DFT results

formula & space group & system & method & second-best-axis μ$_{n}$ at 600 K computed with AMSET [cm²/(V s)] & Fröhlich scattering fraction for electrons in the impurity-free crystal at 600 K [%] & intrinsic electron–polar-phonon scattering rate at 600 K [per ps] & electron drift mobility μ computed using AMSET at a carrier density of 10¹⁹ cm⁻³ and 600 K [cm²/(V s)] & σ (AMSET, n$_{e}$ = 10¹⁹ cm⁻³, T = 600 K) [S/cm] & peak n-type thermoelectric power factor S²σ at 600 K along the most favorable axis, from AMSET [μW/(cm K²)] \\
\hline
spinel Sc$_{2}$Se$_{4}$Zn & - & temperature: 600, carriers: electrons, doping: 19 & r2SCAN & 48 & 100 & 122.6 & 41 & 65 & 3.7 \\
trigonal CuTe$_{2}$Y & P3m1 & temperature: 600, carriers: electrons, doping: 19 & r2SCAN & 30 & 95 & 118.5 & 21 & 33 & 60.0 \\